According to r2SCAN molecular dynamics, the recoil ejection of HfF from the surface of fluorine-modified monoclinic HfO2(-111) (formerly bare, O substituted by 2 F, 1.5 per nm²) (Hf at z_top − 1.93 Å (z_top = highest atom), HfF kicked as one unit along the outward normal with its shared ligands, bonded to the surface via 6 Hf-O and 1 F-Hf, A = 1.31 nm², T = 0 K, 25.41 eV recoil, single trajectory, fragment = kicked atoms + ligands that went with them − any that came off) has a rise of the departing fragment (at 10.3 fs) of 0.51 Å, a rise of the departing fragment (at 21.68 fs) of 1.03 Å, a rise of the departing fragment (at 33.74 fs) of 1.56 Å, a rise of the departing fragment (at 46.84 fs) of 2.08 Å, a rise of the departing fragment (at 59.18 fs) of 2.53 Å and a rise of the departing fragment (at 73.9 fs) of 3.02 Å.